Calculated properties

compound; space group; functional; result
orthorhombic AuSb2As; Pmm2, orthorhombic; r²SCAN; computed band gap E_g 0.0 eV
orthorhombic Fe2RhPd3; Cmmm, orthorhombic; r²SCAN; average interband ε₂ between 800 and 2500 nm 38
tetragonal Y2CuZn; P4/mmm, tetragonal; r²SCAN; "R at λ = 450 nm 40 %; R at λ = 550 nm 44 %; R at λ = 633 nm 48 %; R at λ = 650 nm 48 %"
orthorhombic LaCuSnS3; Pnma, orthorhombic; r²SCAN shifted to the HSE06 gap; "computed energy difference ΔE (absorption onset minus band gap) 0.04 eV; direct-transition absorption onset at α = 10 × 10⁴ cm⁻¹ 2.43 eV; absorption coefficient at 589 nm from direct transitions 3.5 per μm; η_max of an ideal 0.5 μm thick solar cell (direct transitions only) 30.0 %"
triclinic RbMnRu2O8; P-1, triclinic; r²SCAN shifted to the HSE06 gap; "computed energy difference ΔE (absorption onset minus band gap) 0.09 eV; direct-transition absorption onset at α = 10 × 10⁴ cm⁻¹ 1.99 eV; absorption coefficient at 589 nm from direct transitions 30 per μm; η_max of an ideal 0.5 μm thick solar cell (direct transitions only) 23.9 %"
cubic Pd2AgSn; Fm-3m, cubic; r²SCAN; heat of formation -0.4 eV per atom
hexagonal Sr2Mn12As7; P-6, hexagonal; r²SCAN; computed band gap E_g 0.0 eV
tetragonal Au4Al3; I4/mmm, tetragonal; r²SCAN; density of states at the Fermi level with spin-orbit coupling 0.15 per eV per atom
orthorhombic Pd6Ag5Bi; Cmmm, orthorhombic; r²SCAN; "CIE 1976 lightness 82; CIE a* -1; CIELAB b* 5; chroma in the CIE L*a*b* colour space 5"
Zn2Ga3Sn; Cmcm; r²SCAN; "hyperbolic spectral bandwidth Δ(ħω) 0.00 eV; average interband ε₂ between 800 and 2500 nm 123"
Ba4GaSn; P-1; r²SCAN; "Sn 5s electron count per atom (filled states) 1.7; normalized first moment of the occupied Sn 5s projected density of states about E_F -6.51 eV; Sn 5p electron count per atom (filled states) 4.3; normalized first moment of the occupied Sn 5p projected density of states about E_F -1.14 eV"
rhombohedral Ba6Ga5N; R-3c, rhombohedral; r²SCAN; "average atomic basin volume of barium from Bader analysis 31.6 Å3; average atomic basin volume of gallium from Bader analysis 33.9 Å3; average atomic basin volume of nitrogen from Bader analysis 19.5 Å3"
trigonal Ba5Ga6F2; P-3c1, trigonal; r²SCAN; heat of formation -1.4 eV per atom
monoclinic Cr4Zr3NbF24; Pm, monoclinic; r²SCAN+U; "minimum Nb–F interatomic distance 1.92 angstrom; minimum Zr–F interatomic distance 1.96 angstrom; minimum Cr–F interatomic distance 1.99 angstrom"
MoZn; P21/m; r²SCAN; resistivity × MFP, worst axis 20.2 ×10⁻¹⁶ Ω m²
monoclinic Y2MgVO6; C2/m, monoclinic; r²SCAN+U shifted to the HSE06 gap; "refractive index along the b axis at 589 nm 2.06; refractive index at 589 nm at 19° to the c axis 2.09; index of refraction at 589 nm along a principal axis tilted 16° from a 2.17"